Calculated properties

Pd2ScY (Fm-3m), neutral scandium vacancy, supercell size: 32 atoms, reference: pure elements by r2SCAN+SOC => formation enthalpy 1.56 eV
Ti3TaPt2Al6 (Imm2), neutral Ti-on-Al antisite (site 4 of 6), 24-atom cell, from the pure elements by r²SCAN => formation enthalpy 0.93 eV
Cd2Zn2STe3 (Pm), neutral Te-on-S antisite, 32-atom cell, from the pure elements by HSE06 (remark: doubtful: it includes the strain energy of another functional's geometry) => formation enthalpy 0.57 eV
MoW4NbC6 (P-6m2), neutral molybdenum on the tungsten site (site 1 of 2), supercell size: 48 atoms, reference: pure elements by HSE06 (remark: doubtful: it includes the strain energy of another functional's geometry) => formation enthalpy 0.07 eV
CaCuZnAl (R3m), neutral Ca-on-Al antisite, 32-atom cell, from the pure elements by r²SCAN => formation enthalpy 1.93 eV
NbVAl2 (P4/mmm), neutral V vacancy, 32-atom cell, from the pure elements by HSE06 (remark: doubtful: it includes the strain energy of another functional's geometry) => formation enthalpy 1.34 eV
Sn2Pd6P (P31m), neutral carbon at an interstitial site, supercell size: 27 atoms, reference: pure elements by N12 (remark: doubtful: it includes the strain energy of another functional's geometry) => formation enthalpy 3.86 eV
ZnSc3O (Pm-3m), neutral scandium vacancy, supercell size: 40 atoms, reference: pure elements by optPBE-vdW => formation enthalpy 1.56 eV
NaKS (P4/nmm), neutral potassium vacancy, supercell size: 24 atoms, reference: pure elements by HSE06 (remark: doubtful: it includes the strain energy of another functional's geometry) => formation enthalpy 3.44 eV
MnNiSe2 (P-3m1), neutral Se vacancy, 36-atom cell, from the pure elements by PET-OMat-S (machine-learned potential) => formation enthalpy 1.77 eV
Ta2Hf2C3N (Pmmm), neutral hafnium vacancy (next to 6 C), supercell size: 32 atoms, reference: pure elements by r²SCAN => formation enthalpy 5.71 eV
TiZrN (C2/m), neutral nitrogen vacancy, supercell size: 36 atoms, reference: pure elements by r²SCAN => formation enthalpy 4.39 eV
Ca8Y (I4/mmm), neutral O interstitial, 27-atom cell, Ca-rich by SevenNet-l3i5 (machine-learned potential) => formation enthalpy -5.27 eV
InMg2SrGe (I4mm), neutral magnesium on the indium site, supercell size: 25 atoms, reference: pure elements by HSE06 (remark: doubtful: it includes the strain energy of another functional's geometry) => formation enthalpy 0.65 eV
Al3Ga2In2N7 (Cm), neutral aluminum on the indium site (site 1 of 2), supercell size: 28 atoms, reference: pure elements by PBEsol (remark: doubtful: the cell isn't fully relaxed) => formation enthalpy -3.02 eV
RuZr5 (P4/mmm), neutral ruthenium vacancy, 24-site supercell, μ_Zr at the Zr-rich limit by HSE06 (remark: doubtful: it includes the strain energy of another functional's geometry) => formation enthalpy 1.05 eV
Ga5Co (I4/mcm), neutral boron at an interstitial site, 24-site supercell, μ_Co at the Co-rich limit by LDA (remark: doubtful: it includes the strain energy of another functional's geometry) => formation enthalpy 1.39 eV
Cd2OS (P3m1), neutral cadmium vacancy (next to 1 O), supercell size: 36 atoms, reference: pure elements by PBEsol => formation enthalpy 3.25 eV
ordered AlP0.5As0.5 (C2), neutral phosphorus vacancy (site 1 of 3), supercell size: 36 atoms, reference: pure elements by PET-OMat-S (machine-learned potential) => formation enthalpy 3.89 eV
PtSnTi2S8 (P3m1), neutral titanium vacancy (site 1 of 2), supercell size: 36 atoms, reference: pure elements by MACE-MPA-0 (machine-learned potential) (remark: doubtful: it includes the strain energy of another functional's geometry) => formation enthalpy 7.26 eV
Bi2InTe4 (R-3m), neutral interstitial bismuth, supercell size: 28 atoms, reference: pure elements by MS-B86bl (remark: doubtful: it includes the strain energy of another functional's geometry) => formation enthalpy 1.09 eV
Zn3NiSc2 (R-3m), neutral scandium on the zinc site, supercell size: 24 atoms, reference: pure elements by r²SCAN => formation enthalpy 0.92 eV
SnGe2SiO8 (Cmmm), neutral Li interstitial, 24-atom cell, from the pure elements by SevenNet-l3i5 (machine-learned potential) => formation enthalpy -0.39 eV
SnCdAg2S2Se2 (C2), neutral silver vacancy, supercell size: 32 atoms, reference: pure elements by MACE-MPA-0 (machine-learned potential) => formation enthalpy 0.62 eV
SnIn2CaTe4 (P2/m), neutral interstitial calcium, supercell size: 32 atoms, reference: pure elements by PBEsol => formation enthalpy -1.10 eV
Sr2Ir2GaSi (P4mm), neutral Ar interstitial, 24-atom cell, from the pure elements by r2SCAN+SOC => formation enthalpy 2.54 eV
ordered Hf0.5Ti0.5Cr2 (F-43m), neutral chromium on the hafnium site, supercell size: 24 atoms, reference: pure elements by r²SCAN => formation enthalpy 1.61 eV
ordered Sn0.1Si0.4Ge0.5 (R3m), neutral germanium vacancy (site 2 of 5), supercell size: 30 atoms, reference: pure elements by HSE06 (remark: doubtful: it includes the strain energy of another functional's geometry) => formation enthalpy 3.33 eV
GaCr3V4 (P4/mmm), neutral chromium on the gallium site, supercell size: 32 atoms, reference: pure elements by r2SCAN+rVV10 => formation enthalpy 0.77 eV
Hg3Cd3SeTe5 (Pmm2), neutral cadmium vacancy (site 1 of 3), supercell size: 24 atoms, reference: pure elements by SevenNet-l3i5 (machine-learned potential) => formation enthalpy 1.66 eV
Zr2Hf2N3 (P-1), neutral nitrogen vacancy (next to 2 Hf and 4 Zr), supercell size: 28 atoms, reference: pure elements by r2SCAN+SOC (remark: doubtful: it includes the strain energy of another functional's geometry) => formation enthalpy 3.85 eV
Nb5Ta2Ti (I4/mmm), neutral niobium vacancy (next to 8 Nb), supercell size: 32 atoms, reference: pure elements by PET-MAD-S 1.6 (machine-learned potential) => formation enthalpy 2.76 eV